First-principles data

Zn₄SeS₃ (space group P4̄3m, No. 215) was studied in HSE06 hybrid DFT, where its calculated bandgap energy equals 3.08 eV.
Within the learned potential PET-MAD, calcite-type AlBO3 (space group R-3c) is found to have an energy above this phase of the most stable alternative polymorph from a structure search of 42 meV atom⁻¹.